InP (F-43m) with Sn on 1.56% of the P sites (3.1×10²⁰ cm⁻³), periodic array of neutral dopants, at the undoped r2SCAN+rVV10 lattice, no spin-orbit coupling by LAK on r²SCAN geometries (remark: not checked against measurements; its carriers are neither clearly free nor bound) -> host-core-aligned shift of the conduction band minimum (CBM) with doping 0.032 eV, remaining spectral weight at the bottom of the conduction band 97 %, Sn contribution to the conduction band minimum 0.3 %, CB edge exchange splitting (minority spin minus majority spin) 0.006 eV